DFT results

According to r2SCAN, Mo replacing Ti at the (131) twin boundary in C54-phase TiSi2 (substituted atom: Ti, distance to boundary plane: 1.3 Å, area per solute: 0.73 nm², axis convention: a < b < c) (remark: not checked against measurements) has a ΔE_seg from a substitutional site in bulk TiSi2 (negative = attractive) of 0.22 eV.